First-principles data

Task: estimate the r2SCAN with semicore states result for a Ga atom (bonded to 4 O at 1.83 to 1.87 Å) in InGaZnO₄ (amorphous, quench rate = 3 K/ps) (quenched structure 2, no defects) (remark: such values missed their lab check; a learned potential made the glass).
Answer: ⁷¹Ga NMR quadrupolar coupling parameter C_Q 10.6 MHz